DFT results

[r2SCAN with HSE06 band edges] Ca3Al2P4 in C2/c, calcium-on-aluminum antisite (CaAl), under the most favorable growth conditions for the defect (remark: further charges may be stable): energy of formation for net charge +1 with the electron chemical potential at the VBM = 2.76 eV, energy of formation for net charge 0 with the electron chemical potential at the VBM = 2.12 eV, energy of formation for net charge -1 with the electron chemical potential at the VBM = 2.27 eV
[r2SCAN+rVV10 with HSE06 band edges] Bi(HSeO3)(SeO3) in Cc, magnesium dopant on a bismuth site (MgBi) (remark: further charges may be stable): (0/−) level relative to the valence band maximum = 1.14 eV, (0/−) level's depth below the conduction band minimum = 3.74 eV
[HSE06] Ca3Al2O6 in I4/mmm, oxygen vacancy (VO), 8g (0, 0.5, 0.08): (2+/+) level relative to the valence band maximum = 2.92 eV, (2+/+) level's depth below the conduction band minimum = 1.29 eV, (+/0) level relative to the valence band maximum = 3.04 eV, (+/0) level's depth below the conduction band minimum = 1.17 eV, (0/−) level relative to the valence band maximum = 3.61 eV, (0/−) level's depth below the conduction band minimum = 0.59 eV
[HSE06] CaSi(PO4)2(001) surface in C2/m, outermost layer a half-occupied layer of Ca, subsurface O, from the bulk band edges: electron affinity = -1.7 eV
[HSE06] wadeite (K2ZrSi3O9), aluminum dopant on a silicon site (AlSi) (remark: further charges may be stable): (0/−) level relative to the valence band maximum = 1.10 eV, (0/−) level's depth below the conduction band minimum = 5.58 eV
[HSE06] monoclinic HfO2, complex of an indium dopant on a hafnium site and a sulfur dopant on an oxygen site (InHf–SO) (remark: a level of In_Hf–S_O may be missing): metastable (4+/3+) level relative to the valence band maximum = 0.53 eV, metastable (4+/3+) level's depth below the conduction band minimum = 5.15 eV, metastable (3+/2+) level relative to the valence band maximum = 2.40 eV, metastable (3+/2+) level's depth below the conduction band minimum = 3.29 eV, metastable (2+/+) level relative to the valence band maximum = 1.26 eV, metastable (2+/+) level's depth below the conduction band minimum = 4.43 eV
[r2SCAN+rVV10] Sr5Al2As6(010) surface in Pbam, outermost layer a half-occupied layer of Sr, subsurface Sr and As, from the bulk band edges: E_vac − E_VBM = 2.5 eV
[r2SCAN] CsNa2BO3(010) surface in Pmmn, outermost layer Na, subsurface CsBO3: direction-averaged surface stress (tensile positive) = -0.3 N/m
[r2SCAN] danburite (CaSi2B2O8), B_Si + Si_B antisite pair, charge: 0: E_f (close antisite pair) = 0.76 eV
[r2SCAN with HSE06 band edges] Mg2SeS in P3m1, fluorine dopant on a selenium site (FSe), under the most favorable growth conditions for the defect (remark: further charges may be stable): defect formation energy with EF halfway between the VBM and CBM = 0.37 eV
[r2SCAN] Ba3AgBiO6(01-12) surface in R-3c, outermost layer a half-occupied layer of Bi, subsurface O, from the bulk band edges: E_vac − E_VBM = 4.3 eV
[r2SCAN] alpha-quartz SiO2, oxygen–silicon divacancy (VO–VSi): pair binding energy for V_O[0] + V_Si[0] -> (V_O–V_Si)[0] (isolated defects minus complex) = 5.04 eV, pair binding energy for V_O[0] + V_Si[−] -> (V_O–V_Si)[−] (isolated defects minus complex) = 5.71 eV
[r2SCAN with HSE06 band edges] wurtzite-stannite Cu2CdGeSe4, cadmium-on-copper antisite (CdCu): (+/0) level relative to the valence band maximum = 0.93 eV, (+/0) level's depth below the conduction band minimum = 0.01 eV
[DD-RSH-CAM] Sr3GaN3 in P6_3/m, nitrogen vacancy (VN) (remark: further charges may be stable): (3+/2+) level relative to the valence band maximum = 0.15 eV, (3+/2+) level's depth below the conduction band minimum = 1.59 eV, (2+/+) level relative to the valence band maximum = 0.75 eV, (2+/+) level's depth below the conduction band minimum = 0.98 eV, (+/0) level relative to the valence band maximum = 1.72 eV, (+/0) level's depth below the conduction band minimum = 0.02 eV
[r2SCAN+rVV10 with HSE06 band edges] Cd4Se3S in Pmn21, Se on Cd's site, site 2a at 0 0.83 0.48, in the growth that favours it most (remark: further charges may be stable): energy of formation for net charge +2 with the electron chemical potential at the VBM = 0.78 eV, energy of formation for net charge +1 with the electron chemical potential at the VBM = 0.97 eV, energy of formation for net charge 0 with the electron chemical potential at the VBM = 1.51 eV, energy of formation for net charge -1 with the electron chemical potential at the VBM = 3.16 eV, energy of formation for net charge -2 with the electron chemical potential at the VBM = 4.69 eV
[HSE06] Bi2S1.5Se1.5 in Pnma, random solid solution: calculated band gap = 1.7 eV